Computed values

crystal & space group & case & method & remark & result \\
\hline
Al$_2$GeTe & I-42d, #122 & pressure: 4 GPa & PBEsol & - & elastic stiffness coefficient c$_{33}$ 99.15 GPa; elastic stiffness coefficient c$_{44}$ 37.47 GPa; Poisson's ratio (Voigt–Reuss–Hill average) 0.322; polycrystalline longitudinal sound velocity 5.091 km/s; shear sound speed (polycrystalline) 2.609 km/s; Debye temperature from elastic wave velocities 297.4 K \\
NbAg$_2$ intermetallic & P6/mmm, #191 & - & PBEsol & doubtful & elastic stiffness coefficient c$_{33}$ 388.4 GPa \\
zirconium iron silicide Zr$_2$FeSi$_3$ & P6$_3$/mmc, #194 & - & PBEsol & - & elastic stiffness coefficient c$_{33}$ 368.1 GPa; elastic stiffness coefficient c$_{44}$ 113.0 GPa; Poisson's ratio (Voigt–Reuss–Hill average) 0.251; polycrystalline longitudinal sound velocity 7.161 km/s; shear sound speed (polycrystalline) 4.129 km/s; Debye temperature from elastic wave velocities 562.1 K \\
ScTiPbN & P-3m1 & on the lattice of ScTiSnN & r2SCAN & - & elastic stiffness coefficient c$_{33}$ 261.6 GPa; elastic stiffness coefficient c$_{44}$ 73.48 GPa; Poisson's ratio (Voigt–Reuss–Hill average) 0.260; polycrystalline longitudinal sound velocity 5.527 km/s; shear sound speed (polycrystalline) 3.149 km/s; Debye temperature from elastic wave velocities 416.5 K \\
MgPd5Hg2 & I4/mmm & - & PBEsol & - & elastic stiffness coefficient c$_{33}$ 162.9 GPa; elastic stiffness coefficient c$_{44}$ 88.29 GPa; Poisson's ratio (Voigt–Reuss–Hill average) 0.365; polycrystalline longitudinal sound velocity 4.084 km/s; shear sound speed (polycrystalline) 1.885 km/s; Debye temperature from elastic wave velocities 251.1 K \\
Sc3Cu2Cd & P4/mmm & - & PBEsol & - & elastic stiffness coefficient c$_{33}$ 113.9 GPa; elastic stiffness coefficient c$_{44}$ 59.69 GPa; Poisson's ratio (Voigt–Reuss–Hill average) 0.302; polycrystalline longitudinal sound velocity 4.973 km/s; shear sound speed (polycrystalline) 2.646 km/s; Debye temperature from elastic wave velocities 335.6 K \\
BaSrPBr & R3m, #160 & - & N12 & - & elastic stiffness coefficient c$_{33}$ 44.15 GPa; elastic stiffness coefficient c$_{44}$ 16.18 GPa; Poisson's ratio (Voigt–Reuss–Hill average) 0.259; polycrystalline longitudinal sound velocity 3.561 km/s; shear sound speed (polycrystalline) 2.032 km/s; Debye temperature from elastic wave velocities 208.4 K \\
lithium silver lutetium selenide Li$_3$AgLu$_4$Se$_8$ & P-3m1, #164 & - & r2SCAN & - & elastic stiffness coefficient c$_{33}$ 89.53 GPa; elastic stiffness coefficient c$_{44}$ 16.80 GPa; Poisson's ratio (Voigt–Reuss–Hill average) 0.272; polycrystalline longitudinal sound velocity 3.575 km/s; shear sound speed (polycrystalline) 2.002 km/s; Debye temperature from elastic wave velocities 234.4 K \\
vanadium gallium boride V$_2$GaB & P6$_3$/mmc, #194 & - & r2SCAN & - & elastic stiffness coefficient c$_{33}$ 295.0 GPa; elastic stiffness coefficient c$_{44}$ 144.9 GPa; Poisson's ratio (Voigt–Reuss–Hill average) 0.230; polycrystalline longitudinal sound velocity 7.200 km/s; shear sound speed (polycrystalline) 4.264 km/s; Debye temperature from elastic wave velocities 608.5 K \\
Ni2CuGa & P4/mmm & - & HSE06 & - & elastic stiffness coefficient c$_{33}$ 214.1 GPa; elastic stiffness coefficient c$_{44}$ 117.0 GPa; Poisson's ratio (Voigt–Reuss–Hill average) 0.317; polycrystalline longitudinal sound velocity 5.449 km/s; shear sound speed (polycrystalline) 2.820 km/s; Debye temperature from elastic wave velocities 416.8 K \\
gallium copper silver oxide Ga$_2$CuAgO$_4$ & P-6m2, #187 & - & PBEsol & - & elastic stiffness coefficient c$_{33}$ 464.7 GPa; elastic stiffness coefficient c$_{44}$ 20.92 GPa; Poisson's ratio (Voigt–Reuss–Hill average) 0.349 \\
tin telluride SnTe$_2$ & I4/mcm, #140 & - & LDA & - & elastic stiffness coefficient c$_{33}$ 54.36 GPa; elastic stiffness coefficient c$_{44}$ 18.57 GPa; Poisson's ratio (Voigt–Reuss–Hill average) 0.363 \\
VPO$_5$ & P4/nmm, #129 & initialized in the P4/nmm phase & r2SCAN & - & elastic stiffness coefficient c$_{33}$ 35.42 GPa; elastic stiffness coefficient c$_{44}$ 23.82 GPa; Poisson's ratio (Voigt–Reuss–Hill average) 0.231; polycrystalline longitudinal sound velocity 6.231 km/s; shear sound speed (polycrystalline) 3.684 km/s; Debye temperature from elastic wave velocities 537.4 K \\
Zr$_6$MnSn$_2$ intermetallic & P-62m, #189 & - & PBEsol & - & elastic stiffness coefficient c$_{33}$ 135.6 GPa; elastic stiffness coefficient c$_{44}$ 59.85 GPa; Poisson's ratio (Voigt–Reuss–Hill average) 0.334; polycrystalline longitudinal sound velocity 4.799 km/s; shear sound speed (polycrystalline) 2.398 km/s; Debye temperature from elastic wave velocities 291.4 K \\
Mg$_2$Pt$_9$Ru intermetallic & P4/mmm, #123 & - & HSE06 & - & elastic stiffness coefficient c$_{33}$ 326.7 GPa; elastic stiffness coefficient c$_{44}$ 104.1 GPa; Poisson's ratio (Voigt–Reuss–Hill average) 0.325; polycrystalline longitudinal sound velocity 4.475 km/s; shear sound speed (polycrystalline) 2.277 km/s; Debye temperature from elastic wave velocities 308.5 K \\
Sr$_4$ZnCdPb$_4$O$_2$S$_{12}$ & P-4, #81 & - & HSE12s & - & elastic stiffness coefficient c$_{33}$ 76.08 GPa; elastic stiffness coefficient c$_{44}$ 15.56 GPa; Poisson's ratio (Voigt–Reuss–Hill average) 0.298; polycrystalline longitudinal sound velocity 3.712 km/s; shear sound speed (polycrystalline) 1.990 km/s; Debye temperature from elastic wave velocities 222.5 K \\
zirconium copper phosphide Zr$_6$CuP$_2$ & P-62m, #189 & - & PBEsol & - & elastic stiffness coefficient c$_{33}$ 205.3 GPa; elastic stiffness coefficient c$_{44}$ 81.58 GPa; Poisson's ratio (Voigt–Reuss–Hill average) 0.288; polycrystalline longitudinal sound velocity 5.777 km/s; shear sound speed (polycrystalline) 3.151 km/s; Debye temperature from elastic wave velocities 397.1 K \\
CoPd$_3$Sn$_4$ intermetallic & P-3m1, #164 & - & PBEsol & - & elastic stiffness coefficient c$_{33}$ 220.4 GPa; elastic stiffness coefficient c$_{44}$ 72.55 GPa; Poisson's ratio (Voigt–Reuss–Hill average) 0.342; polycrystalline longitudinal sound velocity 4.468 km/s \\
ordered BaMg$_{0.75}$Cd$_{0.25}$ & P4/mmm, #123 & - & r2SCAN & - & elastic stiffness coefficient c$_{33}$ 23.32 GPa; elastic stiffness coefficient c$_{44}$ 17.66 GPa; Poisson's ratio (Voigt–Reuss–Hill average) 0.255; polycrystalline longitudinal sound velocity 2.913 km/s; shear sound speed (polycrystalline) 1.671 km/s; Debye temperature from elastic wave velocities 160.5 K \\
ordered ZnS$_{0.5}$Se$_{0.5}$ & I-42d, #122 & - & PBEsol & - & elastic stiffness coefficient c$_{33}$ 97.57 GPa; elastic stiffness coefficient c$_{44}$ 43.80 GPa; Poisson's ratio (Voigt–Reuss–Hill average) 0.308; polycrystalline longitudinal sound velocity 4.847 km/s; shear sound speed (polycrystalline) 2.552 km/s; Debye temperature from elastic wave velocities 309.1 K \\
lanthanum osmium mercury carbide LaOs$_2$Hg$_2$C & P4/mmm, #123 & - & HSE06 & - & elastic stiffness coefficient c$_{33}$ 212.6 GPa; elastic stiffness coefficient c$_{44}$ 78.25 GPa; Poisson's ratio (Voigt–Reuss–Hill average) 0.285; polycrystalline longitudinal sound velocity 4.495 km/s; shear sound speed (polycrystalline) 2.466 km/s; Debye temperature from elastic wave velocities 311.8 K \\
Ta$_5$Cr$_4$Mo intermetallic & P4/mmm, #123 & - & r2SCAN & - & elastic stiffness coefficient c$_{33}$ 367.3 GPa; elastic stiffness coefficient c$_{44}$ 37.17 GPa; Poisson's ratio (Voigt–Reuss–Hill average) 0.385; polycrystalline longitudinal sound velocity 4.810 km/s; shear sound speed (polycrystalline) 2.080 km/s; Debye temperature from elastic wave velocities 283.3 K \\
strontium titanium hydride SrTiH$_4$ & R-3m, #166 & - & HISS & - & elastic stiffness coefficient c$_{33}$ 194.0 GPa; elastic stiffness coefficient c$_{44}$ 58.27 GPa; Poisson's ratio (Voigt–Reuss–Hill average) 0.249; polycrystalline longitudinal sound velocity 6.100 km/s; shear sound speed (polycrystalline) 3.528 km/s; Debye temperature from elastic wave velocities 533.0 K \\
PtZr$_3$S$_6$Se$_2$ & R-3m, #166 & - & vdW-DF2 & - & elastic stiffness coefficient c$_{33}$ 74.50 GPa; elastic stiffness coefficient c$_{44}$ 18.61 GPa; Poisson's ratio (Voigt–Reuss–Hill average) 0.264; polycrystalline longitudinal sound velocity 3.900 km/s; shear sound speed (polycrystalline) 2.208 km/s; Debye temperature from elastic wave velocities 249.2 K \\